First-principles data

PBEsol predicts that Cu-site Pb in monoclinic YCuW₂O₈ (P2/c, no. 13) (substitution level 1/4) has a substitution energy of 0.1 eV. PBEsol+D3(BJ) gives P-site S (next to 2 Ga and 2 In) in orthorhombic ordered In₀.₅Ga₀.₅P₀.₅As₀.₅ (Pmm2, no. 25) (substitution level 1/8) (remark: doubtful: it includes the strain energy of another functional's geometry) a substitution energy of -0.1 eV. HSE06 gives vanadium-site Nb in monoclinic VP₂O₇ (P2₁, no. 4) (substitution level 1/4) a substitution energy of -1.6 eV. mBEEF gives Ag-site Mg (next to 12 Ag) in cubic AuAg₇ (Fm3̄m, no. 225) (substitution level 1/28) a substitution energy of -0.7 eV. HSE06 gives Rh-site Fe in hexagonal WRh₃ (P6₃/mmc, no. 194) (substitution level 1/18) (remark: doubtful: the cells may be in different spin or electronic states, so their differences needn't come from the stated change) a substitution energy of 0.5 eV. HSE06 predicts that In-site Mg in trigonal Hf₂Pd₃In (P3̄m1, no. 164) (substitution level 1/6) has a substitution energy of 0.2 eV. PET-OMat-S (machine-learned potential) gives Cu-site Li (next to 2 Al, 6 Cu, 2 Nb and 2 Ta) in tetragonal TaNbCu₃Al₃ (P4mm, no. 99) (substitution level 1/12) a substitution energy of 0.5 eV. r²SCAN predicts that Ca-site Sb in monoclinic K₂CaHfSe₄ (P2/m, no. 10) (substitution level 1/4) has a substitution energy of 4.7 eV. MACE-MPA-0 (machine-learned potential) predicts that vanadium-site Ta in tetragonal VCuAl (P4/nmm, no. 129) (substitution level 1/8) has a substitution energy of 0.6 eV. SOGGA predicts that S-site Cl (site 4 of 5) in triclinic ordered Ge₂Sb₂S₂.₅Te₂.₅ (P1, no. 1) (substitution level 1/10) (remark: doubtful: it includes the strain energy of another functional's geometry) has a substitution energy of 0.0 eV. HSE06 gives Ga-site Li in rhombohedral Sc₂Cu₃Ga (R3̄m, no. 166) (substitution level 1/4) a substitution energy of 1.5 eV. HSE06 predicts that Ta substituting for Zr in Zr2Ti3Ir (R-3m) (1 in 8) has a substitution energy of 0.2 eV. PET-OMAD-S (machine-learned potential) predicts that Au-site Pt in hexagonal BaAu₃Ga₂ (P6/mmm, no. 191) (substitution level 1/18) has a substitution energy of -0.5 eV. LDA predicts that Sn-site Mg in hexagonal ordered Ti₂CGe₀.₅Sn₀.₅ (P6̄m2, no. 187) (substitution level 1/4) (remark: doubtful: it includes the strain energy of another functional's geometry) has a substitution energy of 0.5 eV. r2SCAN+SOC gives Sn-site Ga in cubic Mg₃Au₄Sn (Im3̄m, no. 229) (substitution level 1/4) a substitution energy of -0.6 eV. PBEsol predicts that Te-site Cl (site 1 of 3) in tetragonal MgCd₅Te₆ (P4̄m2, no. 115) (substitution level 1/12) has a substitution energy of 0.4 eV.